Crystal & Space group & Theory & Remark & Energy of mixing from Hf2MoC2N and Ti2MoC2N in the Imm2 structure [meV/atom] \\
\hline
HfTiMoC$_{2}$N & No. 44 & optB88-vdW & doubtful: it includes the strain energy of another functional's geometry & 2.357 \\
Hf$_{3}$TiMo$_{2}$C$_{4}$N$_{2}$ & No. 5 & r2SCAN+SOC & doubtful: it includes the strain energy of another functional's geometry & 2.112 \\